## amorphous In-Ga mixed oxide with a molar In-to-Ga ratio of 2:1, Ga atom (bonded to 4 O; 3.99 Å from the defect) at an O vacancy (charge 0; the missing O was bonded to 1 In and 2 Ga; nearest metals Ga at 1.5 Å, In at 2.1 Å, Ga at 2.1 Å, In at 3.0 Å and In at 3.5 Å)
r²SCAN results
remark: such values missed their lab check; a learned potential made the glass
⁷¹Ga quadrupole coupling constant (C_Q): 23.0 MHz
η (EFG): 0.89

## amorphous In-Ga mixed oxide with a molar In-to-Ga ratio of 1:2, Ga atom (bonded to 5 O at 1.84 to 2.17 Å), pristine, quenched model 6
r²SCAN results
remark: such values missed their lab check; a learned potential made the glass
⁷¹Ga quadrupole coupling constant (C_Q): -12.2 MHz
η (EFG): 0.55

## amorphous In-Ga-Zn oxide (In:Ga:Zn = 2:3:1), Ga atom (bonded to 4 O at 1.79 to 1.89 Å), defect-free, quenched sample 8
r²SCAN results
remark: such values missed their lab check; a learned potential made the glass
⁷¹Ga quadrupole coupling constant (C_Q): 16.5 MHz
η (EFG): 0.76

## amorphous InGaZnO4 (cooled at 3 K/ps), Ga atom (bonded to 4 O; 2.74 Å from the defect) at an O vacancy (charge +2; the missing O was bonded to 3 Ga; nearest metals Ga at 1.6 Å, Ga at 2.1 Å, Ga at 2.7 Å, Ga at 2.7 Å and In at 3.2 Å)
LAK on r2SCAN geometries results
remark: such values missed their lab check; a learned potential made the glass; includes a lasting rearrangement of the glass
⁷¹Ga quadrupole coupling constant (C_Q): 21.1 MHz

## amorphous In-Ga oxide (In:Ga = 1:1), Ga atom (bonded to 4 O; 3.07 Å from the defect) at an O vacancy (charge +2; the missing O was bonded to 2 In and 1 Ga; nearest metals In at 1.9 Å, In at 2.3 Å, Ga at 2.6 Å, Ga at 3.1 Å and In at 3.2 Å)
HSE06 on r2SCAN geometries results
remark: such values missed their lab check; a learned potential made the glass
⁷¹Ga quadrupole coupling constant (C_Q): -17.2 MHz

## glassy Ga2O3, Ga atom (bonded to 5 O; 3.84 Å from the defect) at interstitial H (charge -1; as H on metal; nearest metals Ga at 1.6 Å, Ga at 2.5 Å, Ga at 3.0 Å, Ga at 3.2 Å and Ga at 3.3 Å)
r²SCAN results
remark: such values missed their lab check; a learned potential made the glass; usually not the lowest form at this charge; includes a lasting rearrangement of the glass
⁷¹Ga quadrupole coupling constant (C_Q): -9.4 MHz
η (EFG): 0.74

## a-In–Ga–Zn–O with cation ratio In:Ga:Zn = 1:4:1, Ga atom (bonded to 4 O; 3.82 Å from the defect) at an O vacancy holding one H (charge -1; as H on metal; the missing O was bonded to 2 Ga and 1 Zn; nearest metals Ga at 1.5 Å, Ga at 1.5 Å, Zn at 2.1 Å, Zn at 3.5 Å and Zn at 3.6 Å)
LAK on r2SCAN geometries results
remark: such values missed their lab check; a learned potential made the glass; metals trap two of the electrons, and in HSE06 such forms are almost never as stable as charge +1
⁷¹Ga quadrupole coupling constant (C_Q): 21.6 MHz

## amorphous Ga-Zn oxide (Ga:Zn = 2:1), Ga atom (bonded to 4 O; to 5 O without the defect; 3.75 Å from the defect) at an O vacancy holding two H (charge 0; as two H on metals; the missing O was bonded to 2 Ga and 1 Zn; nearest metals Ga at 1.7 Å, Zn at 1.8 Å, Ga at 2.1 Å, Ga at 3.0 Å and Ga at 3.3 Å)
LAK on r2SCAN geometries results
remark: such values missed their lab check; a learned potential made the glass
⁷¹Ga quadrupole coupling constant (C_Q): 18.6 MHz

## amorphous In-Ga mixed oxide with a molar In-to-Ga ratio of 1:5, Ga atom (bonded to 4 O; to 5 O without the defect; 2.17 Å from the defect) at an O vacancy (charge 0; the missing O was bonded to 3 Ga; nearest metals Ga at 1.7 Å, Ga at 2.2 Å, Ga at 2.2 Å, Ga at 3.4 Å and Ga at 3.5 Å)
HSE06 on r2SCAN geometries results
remark: such values missed their lab check; a learned potential made the glass; includes a lasting rearrangement of the glass
⁷¹Ga quadrupole coupling constant (C_Q): -19.0 MHz

## amorphous Ga-Zn oxide (Ga:Zn = 5:1), Ga atom (bonded to 4 O at 1.82 to 1.89 Å), defect-free, quenched sample 6
HSE06 on r2SCAN geometries results
remark: such values missed their lab check; a learned potential made the glass; the sign means little, as η is near 1
⁷¹Ga quadrupole coupling constant (C_Q): -14.6 MHz

## amorphous In-Ga-Zn oxide (In:Ga:Zn = 3:2:1), Ga atom (bonded to 5 O; 3.42 Å from the defect) at interstitial H (charge -1; as H on metal; nearest metals In at 1.8 Å, Ga at 2.5 Å, Zn at 2.7 Å, In at 3.0 Å and Ga at 3.1 Å)
r²SCAN results
remark: such values missed their lab check; a learned potential made the glass; usually not the lowest form at this charge; the sign means little, as η is near 1
⁷¹Ga quadrupole coupling constant (C_Q): 29.3 MHz
η (EFG): 1

## amorphous In-Ga-Zn oxide (In:Ga:Zn = 3:1:1), Ga atom (bonded to 4 O at 1.82 to 1.89 Å) (the higher in coupling of 2 such), defect-free, quenched sample 8
HSE06 on r2SCAN geometries results
remark: such values missed their lab check; a learned potential made the glass
⁷¹Ga quadrupole coupling constant (C_Q): 15.2 MHz

## a-In–Ga–Zn–O with cation ratio In:Ga:Zn = 4:1:1, Ga atom (bonded to 4 O; 3.99 Å from the defect) at an O vacancy holding two H (charge +2; as one H on metal and a hydroxyl; the missing O was bonded to 4 In; nearest metals In at 2.1 Å, In at 2.3 Å, In at 2.5 Å, In at 2.6 Å and Ga at 3.3 Å)
r²SCAN results
remark: such values missed their lab check; a learned potential made the glass
⁷¹Ga quadrupole coupling constant (C_Q): -7.0 MHz
η (EFG): 0.86

## amorphous In-Ga-Zn oxide (In:Ga:Zn = 1:1:2), Ga atom (bonded to 4 O; 3.35 Å from the defect) at an O vacancy (charge 0; the missing O was bonded to 2 In and 1 Ga; nearest metals Ga at 1.5 Å, In at 1.7 Å, In at 2.2 Å, Ga at 3.3 Å and Ga at 3.5 Å)
LAK on r2SCAN geometries results
remark: such values missed their lab check; a learned potential made the glass
⁷¹Ga quadrupole coupling constant (C_Q): 23.9 MHz

## amorphous Ga-Zn oxide (Ga:Zn = 1:2), Ga atom (bonded to 4 O; 3.38 Å from the defect) at an O vacancy holding two H (charge +2; as one H on metal and a hydroxyl; the missing O was bonded to 1 Ga and 3 Zn; nearest metals Zn at 1.7 Å, Zn at 2.0 Å, Zn at 2.9 Å, Ga at 3.0 Å and Zn at 3.1 Å)
HSE06 on r2SCAN geometries results
remark: such values missed their lab check; a learned potential made the glass; includes a lasting rearrangement of the glass
⁷¹Ga quadrupole coupling constant (C_Q): 16.7 MHz

## amorphous In-Ga mixed oxide with a molar In-to-Ga ratio of 3:1, Ga atom (bonded to 4 O; 3.29 Å from the defect) at an O vacancy holding one H (charge -1; as H on metal; the missing O was bonded to 3 In and 1 Ga; nearest metals In at 1.9 Å, In at 2.0 Å, Ga at 2.1 Å, In at 2.7 Å and Ga at 3.7 Å)
HSE06 on r2SCAN geometries results
remark: such values missed their lab check; a learned potential made the glass; it may ionize in a larger cell; metals trap two of the electrons, and in HSE06 such forms are almost never as stable as charge +1
⁷¹Ga quadrupole coupling constant (C_Q): 22.4 MHz

## amorphous In-Ga-Zn oxide (In:Ga:Zn = 1:2:1), Ga atom (bonded to 5 O; 3.39 Å from the defect) at an O vacancy with one H 3.5 Å away (charge -1; as H on metal; the missing O was bonded to 1 In and 2 Ga; the metals nearest to the vacant site are In at 1.5 Å, Ga at 1.7 Å, In at 2.6 Å, Ga at 2.9 Å and Ga at 3.2 Å)
r²SCAN results
remark: such values missed their lab check; a learned potential made the glass; metals trap two of the electrons, and in HSE06 such forms are almost never as stable as charge +1
⁷¹Ga quadrupole coupling constant (C_Q): 16.3 MHz
η (EFG): 0.81